Computed values

[r²SCAN+rVV10] GeRu2O7 (P-1): density = 6.33 g/cm³, energy above competing phases = 113 meV/atom, cohesive energy = 4.95 eV/atom, states at Fermi level = 0.31 per eV per atom
[r²SCAN+U] NiCr₂ZrO₆ (No. 7): density = 5.74 g/cm³, energy above competing phases = 47 meV/atom